Calculated properties

Crystal  System  Theory  Rise of the GeBr (at 18.39 fs) [Å]  Rise of the GeBr (at 35.99 fs) [Å]  Rise of the GeBr (at 57.99 fs) [Å]  Rise of the GeBr (at 82.19 fs) [Å]  Rise of the GeBr (at 108.59 fs) [Å]  Rise of the GeBr (at 141.59 fs) [Å]
pristine Ge(100) in the p(2×2) buckled-dimer reconstruction after an uptake of 0.8 HBr nm⁻²  recoil ejection of GeBr from the surface, kick along the outward normal to the group GeBr as a whole, which has 3 Ge-Ge bonds to the surface and whose Ge lies 2.23 Å below the highest atom, 1.28 nm² cell at 0 K, one trajectory after a recoil of 7.327 eV  r2SCAN molecular dynamics  0.550  1.02  1.54  2.04  2.51  3.01